Simulation summary

crystal; case; method; remark; bare-surface work function Φ_0 [eV]
clean titanium (0001) surface; ordered monolayer of the amine C18H39N (R-NH2 → RNH2*, R = octadecyl), 4.49 × 10¹⁴ molecules/cm², 1 per cell; rev-vdW-DF2; "not checked against measurements; r2SCAN+rVV10's magnetism here may be an artefact"; 4.59
clean aluminum (111) surface; ordered monolayer of the thiol C11H22S (R-SH → RS* + ½ H2, R = undec-10-enyl), 3.63 × 10¹⁴ molecules/cm², 1 per cell; optB88-vdW on rev-vdW-DF2 geometries; "not checked against measurements; noisy by about 0.05 eV"; 4.23
uncoated RuO2(110) substrate; ordered monolayer of the phosphonic acid C6H7O3P (R-PO(OH)2 → RPO3H* + H*, R = phenyl, H* on a surface anion), 5.1 × 10¹⁴ molecules/cm², 2 per cell; optB88-vdW on rev-vdW-DF2 geometries; "not checked against measurements; r2SCAN+rVV10's magnetism here may be an artefact; noisy by about 0.05 eV"; 5.75
clean tantalum (110) surface; ordered monolayer of the carboxylic acid C12H25NO2 (R-COOH → RCOO* + ½ H2, R = 11-aminoundecyl), 3.72 × 10¹⁴ molecules/cm², 2 per cell; rev-vdW-DF2; not checked against measurements; 5.06
clean copper (100) surface; ordered monolayer of the carboxylic acid C12H22O2 (R-COOH → RCOO* + ½ H2, R = undec-10-enyl), 5.26 × 10¹⁴ molecules/cm², 2 per cell; optB88-vdW on rev-vdW-DF2 geometries; "not checked against measurements; noisy by about 0.05 eV"; 4.83
clean tungsten (110) surface; ordered monolayer of the carboxylic acid C12H25NO2 (R-COOH → RCOO* + ½ H2, R = 11-aminoundecyl), 3.54 × 10¹⁴ molecules/cm², 1 per cell; rev-vdW-DF2; not checked against measurements; 5.07